First-principles data

compound, case, method, remark, result
excess Mo atom in non-crystalline ZrO2, "ensemble mean over amorphous models, lowest-energy site in each", DD-PBE0 on r2SCAN geometries, not checked against measurements; a learned potential made the glass; an electronic state is unsure; charge or spin leaves the guest in some cells, charge-state transition level (+2/0) referenced to the VBM 4.22 eV
"amorphous multicomponent oxide with In, Ga and Zn cations in a mole ratio of 1:4:1", "H atom (neighbours Ga at 1.53 Å (which has 3 O); nearest O at 2.55 and 2.58 Å) at an O vacancy holding one H (charge -1; as H on metal; the missing O was bonded to 3 Ga; nearest metals Ga at 1.6 Å, Ga at 1.7 Å, Ga at 2.1 Å, Ga at 3.4 Å and Ga at 3.5 Å)", LAK on r2SCAN geometries, "such values missed their lab check, which had only other elements; a learned potential made the glass; metals trap two of the electrons, and in HSE06 such forms are almost never as stable as charge +1", ²H NMR quadrupolar coupling parameter C_Q 0.085 MHz; asymmetry η_Q of the quadrupole coupling tensor 0.05